Calculated properties

[r²SCAN with HSE06 band edges] Sr2YAg5S6 (space group C2/m), interstitial H, in the growth that favours it most: formation energy ΔEf with the Fermi level at the center of the bandgap = 1.44 eV
[r²SCAN] GaPdSm (1 0 1) surface (space group Pnma), outermost layer Sm, subsurface Pd, Sm and Ga: Sm surface-atom displacement along the outward normal, referenced to the slab center = -0.14 Å
[r²SCAN] CoRu3 (space group P-6m2), neutral Co vacancy, Co-rich: formation energy E_f = 1.90 eV
[HSE] CaVxTi1−xO3 (x = 0.125) (space group Pnma), random solid solution: theoretical band gap Eg = 2.43 eV
[r²SCAN+rVV10 with HSE06 band edges] Hg3Se2Cl2 (space group I213), F on the Se site: charge-state transition level (+/-) referenced to the VBM = 2.00 eV, charge-state transition level (+/-) under the CBM = 0.89 eV
[r²SCAN with HSE06 band edges] SnMg2SiP4 (space group I-4), Al on the Sn site (remark: further charges may be stable): acceptor ionization energy (0/-) = 0.28 eV, charge-state transition level (0/-) under the CBM = 2.06 eV
[r²SCAN] PdMnGe (10-10) surface (space group P-62m), outermost layer Mn, subsurface Ge: direction-averaged surface stress (tensile positive) = 1.5 N/m
[r²SCAN] Sr3Au2 (space group R-3), Au and Sr on each other's sites, charge: 0: formation energy of a pair of neighbouring anti-site defects = 1.84 eV
[r²SCAN with HSE06 band edges] BiAgCa2S4 (space group Fmm2), La on the Ca site, in the growth that favours it most: formation energy (charge +1, Fermi level at VBM) = -0.17 eV, formation energy (charge 0, Fermi level at VBM) = 1.13 eV, formation energy (charge -1, Fermi level at VBM) = 3.07 eV
[r²SCAN+U] NiSeO4 (1 1 0) surface (space group Cmcm), outermost layer O, subsurface Se and 2 O, from the bulk band edges: valence band maximum below the vacuum level = 10.13 eV
[r²SCAN+U] NixMg1−xMoO4 (x = 0.75) (space group P2/c), random solid solution: mean atomic volume = 10.7 Å3/atom
[HSE] monoclinic HfO2 (space group P21/c), complex formed by Zr on the Hf site and a H interstitial defect: binding energy (positive = bound) for Fermi level at the host's own trapped hole's level = 0.00 eV, binding energy (positive = bound) for EF at midgap = 0.00 eV, binding energy (positive = bound) for EF at the CBM = -0.03 eV, binding energy (positive = bound) for neutral pair from neutral constituents = 0.30 eV
[r²SCAN with HSE06 band edges] M-type TaLuO4, Ti on the Ta site, in the growth that favours it most: formation energy ΔEf with the Fermi level at the center of the bandgap = -0.28 eV
[DD-RSH-CAM] MgSiAsP (space group Cc), missing Mg atom (remark: further charges may be stable): charge-state transition level (2+/0) referenced to the VBM = 0.32 eV, charge-state transition level (2+/0) under the CBM = 1.69 eV, acceptor ionization energy (0/-) = 0.57 eV, charge-state transition level (0/-) under the CBM = 1.44 eV, charge-state transition level (-/2-) referenced to the VBM = 1.06 eV, charge-state transition level (-/2-) under the CBM = 0.95 eV
[r²SCAN with HSE06 band edges] Al4BaO7 (space group Pmn21), O interstitial (remark: further charges may be stable): emission FWHM at 300 K for electron capture in charge state -1 = 1.01 eV
[r²SCAN] monoclinic ZrO2 (space group P21/c), complex formed by Cl on the O site and a missing Zr atom (remark: Cl_O–v_Zr can rearrange into a lower defect): metastable charge-state transition level (-/2-) referenced to the VBM = 1.47 eV, metastable charge-state transition level (2-/3-) referenced to the VBM = 1.04 eV
[r²SCAN] NbBiO4 (1 0 0) surface (space group C2/c), outermost layer a half layer of Bi, subsurface O, from the bulk band edges: valence band maximum below the vacuum level = 4.69 eV
[r²SCAN] Ba3B2N4 (1 0 2) surface (space group P212121), outermost layer a half layer of N, subsurface a half layer of Ba, a half layer of N and N: γ_surf = 0.62 J/m2
[r²SCAN] Ti6Mn5Pt (space group Immm), (100) surface, ending in Ti6Mn5Pt over Ti6Mn5Pt: γ_surf = 1.99 J/m2
[r²SCAN+U+rVV10] CrInBr6 (space group C2): energy per unit area required to peel a layer from the bulk = 12.4 meV/Å², E_exfoliation = 58 meV per atom, monolayer ionization energy = 7.44 eV, monolayer electron affinity = 4.94 eV
[r²SCAN with HSE06 band edges] Mg3Si6P8 (space group P4332), Se on the P site, site 24e at 0.11 0.14 0.38: ZPL (h⁺ capture at q = -1) = 1.93 eV, E_rel (h⁺ capture at q = -1) = 0.68 eV, mean phonon energy of the q → q + 1 hole-capture transition with q = -1 = 23 meV, lower limit of the Huang-Rhys parameter for hole capture at q = -1 = 29.5, classical nonradiative hole-trapping barrier (defect charge -1 before capture) = 0.58 eV, peak emission energy Eem for hole capture at charge -1 (if radiative) = 1.26 eV
[r²SCAN+rVV10] AgInTe2 (space group I-42d), (110) surface, ending in AgInTe2 over AgInTe2: direction-averaged surface stress (tensile positive) = 0.5 N/m
[r²SCAN with HSE06 band edges] WSrO4 (space group P4/nbm), F on the O site, in the growth that favours it most (remark: further charges may be stable): formation energy ΔEf with the Fermi level at the center of the bandgap = 0.25 eV
[r²SCAN] GaSb, interstitial B (B_i) diffusion, 1+ charge state: three-dimensional migration energy = 0.76 eV
[r²SCAN] Y4AuAl12 (space group Im-3m), (110) surface, ending in half a plane of Al over Y2AuAl2: work function φ = 4.02 eV
[r²SCAN+rVV10 with HSE06 band edges] Zn2SrSb2 (space group P-3m1), H interstitial defect: acceptor ionization energy (0/-) = 0.01 eV, charge-state transition level (0/-) under the CBM = 0.36 eV
[HSE] Ba3Te2O9 (space group P63/mmc), Tb on Ba's site, site 2c at 1/3 2/3 0.25 (remark: 4f levels left out): charge-state transition level (+/-) referenced to the VBM = 3.46 eV, charge-state transition level (+/-) under the CBM = 1.03 eV
[r²SCAN] cuspidine-type Ga2La4O9 (0 1 1) surface, outermost layer O, subsurface O and 2 Ga, from the bulk band edges: EA = 1.39 eV
[r²SCAN] TaMn2 (space group P63/mmc), (10-11) surface, ending in TaMn over Mn: work function φ = 4.25 eV
[r²SCAN] PtMgNd (10-10) surface (space group P-62m), outermost layer Nd, subsurface Pt: Nd surface-atom displacement along the outward normal, referenced to the slab center = -0.14 Å
[r²SCAN] GdPtSb (space group F-43m), (100) surface, ending in GdSb over Pt and, on the other side, ending in Pt over GdSb: avg. surface energy γs = 1.20 J/m2, directionally averaged mean tensile surface stress f = 0.0 N/m
[HSE] LuRu3O9 (space group P21/m), (001) surface, ending in 2 O over 2 O and Ru2O, from the bulk band edges: valence band maximum below the vacuum level = 7.66 eV